{"formula": "ordered Sb2S1.5Te1.5 (0 1 0) surface", "sg": "Cm", "case": "4.1 Å film", "xc": "SevenNet-l3i5 (machine-learned potential)", "surface energy σ [J m⁻²]": 0.07}
{"formula": "In3Al2GaN6", "sg": "Cm", "xc": "PET-OMAD-S (machine-learned potential)", "heat of formation [eV/atom]": -0.51}
{"formula": "ZnCd2S2Se", "sg": "I-4m2", "xc": "MACE-MPA-0 (machine-learned potential)", "heat of formation [eV/atom]": -0.67}
{"formula": "ordered Hf0.5Ti0.5S2", "sg": "P2/m", "case": "2D slab, 1 layer", "xc": "PBE+D3(BJ)", "conduction-band effective mass [m0]": 0.38}